crystal & symmetry & theory & result \\
\hline
Tl$_2$HgInO$_4$ & No. 123 & r²SCAN, for the best-conducting or the mean polarisation & lowest plasmon energy for the most conductive or the average polarisation 2.05 eV \\
InGa$_4$S$_5$ (110) surface & No. 58 & r²SCAN+rVV10 & surface formation energy 0.47 J/m2 \\
Cs$_2$HgSiTe$_4$ & No. 5 & an optimally tuned hybrid with spin-orbit coupling & calculated band gap 2.32 eV \\
TaMo & No. 74 & the bands' velocities (r²SCAN, with PBEsol's spin-orbit correction) & unscreened plasma frequency (r2SCAN, spin-orbit corrected where applicable) 6.52 eV \\